DFT results

Task: estimate the GGA-PBEsol result for the band of the symmetric Mo-O stretch of O bonded to Mo (one mode per cell) at the reacting site after the step O-H* + MoO2Cl2 → O-MoO2Cl* + HCl on Si0.5Ge0.5(100), with OH on each dimer's Si and H on its Ge, on alternate sides of the row (1.2 nm² cell) (remark: not checked against measurements; one random arrangement of the alloy; the product may have lower forms).
Answer: per-cell infrared absorption intensity for light polarized normal to the surface 8.6 km/mol

Task: estimate the r²SCAN result for an In atom (bonded to 5 O and 1 H; to 6 O without the defect; 2.14 Å from the defect) at an O vacancy holding one H (charge +1; as H on metal; the missing O was bonded to 3 In and 1 Ga; nearest metals Ga at 1.8 Å, In at 2.2 Å, In at 2.5 Å, In at 2.8 Å and In at 3.6 Å) in a-InGaZnO (In:Ga:Zn = 10:1:1) (remark: not checked against measurements; a learned potential made the glass; the structure isn't a minimum in HSE06; without the cell's charged background, about 0.2 eV higher per unit of positive charge; with the core hole its sign may differ).
Answer: ΔEB(In 1s, initial state) with respect to the pristine-film In average 0.09 eV and ΔEB(In 1s, initial state) with respect to the same site in the defect-free cell 0.31 eV